Formula  System  Functional  Remark  Reaction barrier measured from the adsorbed reactant [eV]
*SiHN(CH3)2 → *SiN(CH3)2 + *H over Mo(110)  -  optB88-vdW//rev-vdW-DF2  the same calculation in rev-vdW-DF2 missed its lab check  0.03
reaction Ru(EtCp)2* → Ru(EtCp)* + (EtCp)* on Ru(0001) precovered with 10.1 H per nm²  in-plane cell area 1.59 nm²  RPBE//rev-vdW-DF2  the search may have missed a lower arrangement of the layer; DFT didn't follow the whole path; the reactant is unbound in this method, so this means little  1.81
the reaction CH3NH* → CH3N* + H* on Ir(111)  -  r2SCAN+rVV10//rev-vdW-DF2  the same calculation in rev-vdW-DF2 missed its lab check  0.92
the reaction BCl2* → BCl* + Cl* on Rh(211)  -  rev-vdW-DF2  this method missed its lab check  0.00